Simulation summary

crystal & symmetry & theory & remark & result \\
\hline
AuCuSn & I4/mmm & LDA (VWN) & - & density of states within about 0.2 eV of the Fermi level 0.298 states/eV per atom \\
rhombohedral In1 Ni3 Sn2 & R32 & BEEF-vdW & doubtful & energy of mixing from NiSn and NiIn in the P63/mmc structure -4.539 meV/atom \\
hexagonal In1 O2 S1 Ti4 & P$\bar{6}$m2 & SevenNet-l3i5 (machine-learned potential) & without LO-TO splitting & top optical phonon 516 cm-1 \\
AlB2-type YSi$_{2}$ & - & rev-vdW-DF2 & without LO-TO splitting & top optical phonon 396 cm-1 \\
hexagonal Au1 Ba2 Cu1 P2 & P$\bar{6}$m2 & PET-OMat-S (machine-learned potential) & - & shear modulus (Hill average) 30.63 GPa; Young's modulus (Hill average) 78.29 GPa; elastic constant C11 107.7 GPa; elastic constant C12 39.22 GPa; elastic constant C13 39.12 GPa; elastic constant C33 82.86 GPa \\
orthorhombic Ag1 Bi2 In2 Ni1 & F222 & rev-vdW-DF2 & - & energy of formation 0.1 eV/atom \\
orthorhombic Mo2 N4 Ta1 W1 & Amm2 & PBEsol & - & longitudinal speed of sound in a polycrystal 7.090 km/s; transverse speed of sound in a polycrystal 3.901 km/s; elastic Debye temperature 598.4 K \\
monoclinic Cl2 Co3 I1 N1 & Pm & HSE06 & - & density of states within about 0.2 eV of the Fermi level 0.060 states/eV per atom; spin polarisation near the Fermi level 98.93 %; largest spin moment on one atom 2.276 μB \\
cubic Bi1 I1 O6 Rb2 & Fm$\bar{3}$m & TASK & - & mean electron mass 0.31 m_e \\
orthorhombic ordered Cs$_{0.5}$K$_{0.5}$S & Imm2 & HSEsol & - & calculated band gap 2.8 eV \\
monoclinic Ba1 O6 Pd2 Ra3 & C2 & r2SCAN & - & volume 19 Å³/atom \\
cubic Au1 Cu4 Sn1 & F$\bar{4}$3m & MS1 & - & density of states within about 0.2 eV of the Fermi level 0.342 states/eV per atom \\